First-principles data

Compound	Space group	System	measured	Method	Remark	Result
MnFe2Co	P4mm	(110) surface, 4.0 Å film	-	PBE	-	work function Φ 4.40 eV
Mg4Ag3Au	Im-3m	-	-	PET-MAD-S 1.6 (machine-learned potential)	-	bulk elastic modulus 73 GPa
Mo2Fe	Fmmm	(001) surface, 19.3 Å film	-	PW91	doubtful: it includes the strain energy of another functional's geometry	specific surface energy 3.01 J m⁻²
ordered HgS0.5Se0.5	P3m1	-	-	Stillinger-Weber (force field)	without LO-TO splitting	highest phonon wavenumber at q = 0 (without LO–TO splitting) 339 1/cm
Ti3Pt3Ge2Si	P3m1	-	-	PBE	-	bulk elastic modulus 156 GPa
W3Ta3B2P2	Amm2	-	-	PBE	-	formation energy from the elements -0.40 eV per atom
ScAlN2	-	(11-20) film, about 8 Å thick ({110} on the underlying cubic axes), with Ga for the outermost Al	-	PBEsol	-	average nearest-neighbor distance 2.046 Å; separation of the outermost nuclei along the surface normal 6.138 Å; separation between a replacement atom and the closest atom in the rest of the thin film 2.018 Å
Be3CdS3Se (11-20) surface	R3m	7.2 Å thin film	-	PBEsol	-	E_vac − E_CBM 3.43 eV
ordered GaTe0.75Se0.25	P3m1	neutral Ga monovacancy (site 2 of 4), 32 atoms per supercell, pure elements as reference	-	LDA	doubtful: it includes the strain energy of another functional's geometry	formation energy 1.89 eV
W3GeSi5 (010) surface	Cm	4.6 Å thin film	-	PBE	-	density of states N(E) averaged over approximately EF ± 0.2 eV 0.447 states/eV per atom
ferroelectric orthorhombic HfO2 (100) surface	-	5.3 Å thin film	bulk HfO2 (phase not stated): smallest direct gap = 5.9 eV	HSE06@PBE	-	computed minimum vertical band gap 5.909 eV
Na3Li2ReO6	C2	-	-	r2SCAN	-	cell volume per atom 10.6 Å3/atom
Nb2Cd3P4	P-43m	Al at the Cd position, 1 of 12 replaced	-	r2SCAN	-	energy of substitution -1.01 eV
Sn2SeTe	R-3m	-	-	PBEsol	-	cell volume per atom 28.4 Å3/atom
ordered Mg0.5Cd0.5F2	P4/mmm	-	-	LDA	doubtful: it includes the strain energy of another functional's geometry	mixing enthalpy with respect to Fm-3m CdF2 and Fm-3m MgF2 31.50 meV atom⁻¹
TaWMo4P6	Pmm2	neutral P monovacancy (site 2 of 4), 24 atoms per supercell, pure elements as reference	-	vdW-DF-cx	doubtful: it includes the strain energy of another functional's geometry	formation energy 3.26 eV
Zn2GeS4 (101) surface	I-42m	4.7 Å thin film	-	HSE06@PBE	-	VBM depth below vacuum 7.09 eV
wurtzite AlAs	-	Be at the Al position, 1 of 18 replaced	-	SevenNet-l3i5 (machine-learned potential)	-	energy of substitution 0.67 eV
2H-SnS2	P-3m1	ultrathin sheet, 2-layer-thick film	-	PBE+D3(BJ)	-	cleavage energy Ecl 0.33 J m⁻²
KYF4 (11-20) surface	R-3m	4.0 Å thin film	-	LDA	-	VBM depth below vacuum 8.18 eV
zinc-blende BP (110) surface	F-43m	19.2 Å thin film	-	r2SCAN	-	E_vac − E_CBM 5.06 eV
MoN	P63/mmc	(10-10) surface, 12.3 Å film	-	PBEsol	-	density of states N(E) averaged over approximately EF ± 0.2 eV 0.541 states/eV per atom
La2Al3Si	P-6m2	neutral interstitial C, 24 atoms per supercell, pure elements as reference	-	PET-OMat-S (machine-learned potential)	-	formation energy 1.10 eV
stishovite (SiO2)	-	(100) slab, 6.3 Å thin film	SiO2 (phase not stated): mean surface energy = 0.287 J/m²	revPBE	doubtful: it includes the strain energy of another functional's geometry	specific surface energy 0.84 J m⁻²